Calculated properties

PET-MAD-S 1.6 (machine-learned potential) gives AlGaN$_2$ [P3m1, #156] (2 + 2 superlattice) a Debye characteristic temperature from elastic data of 741.0 K.

PBEsol predicts that Cu$_3$FeSe$_2$S$_2$ [Cmm2, #35] (1 + 1 superlattice) has a Debye characteristic temperature from elastic data of 247.7 K.

PBEsol gives ZrTaV$_4$ [Pmma, #51] (2 + 2 superlattice) a Debye characteristic temperature from elastic data of 222.0 K.

MACE-MPA-0 (machine-learned potential) predicts that Sc$_2$AlGaN$_4$ [Pm, #6] (1 + 1 superlattice) has a Debye characteristic temperature from elastic data of 501.0 K.